Calculated properties

ZrTa2MoS8 (No. 25), neutral molybdenum-on-tantalum antisite (Mo_Ta) (site 1 of 2), 24-site supercell, all Δμ = 0 relative to the elemental phases by PET-OMat-S (machine-learned potential) (remark: doubtful: it includes the strain energy of another functional's geometry) => formation enthalpy 0.79 eV
Ca3Pt7Zn2 (No. 12), neutral vacant platinum site (Va_Pt) (7-fold site), 36-site supercell, all Δμ = 0 relative to the elemental phases by r2SCAN+SOC (remark: doubtful: it includes the strain energy of another functional's geometry) => formation enthalpy 2.03 eV